{"compound": "CH3CH(CH3)OH* → CH3CH(CH3)O* + H* on Mo(110) precovered with 2.9 (CH3)3CN/nm²", "system": "1.75 nm² cell", "method": "optB88-vdW//rev-vdW-DF2", "remark": "the same calculation in rev-vdW-DF2 missed its lab check on clean surfaces' barriers; any barrier to entering the layer is left out", "energy of the transition state relative to the gas-phase reactant [eV]": -0.36}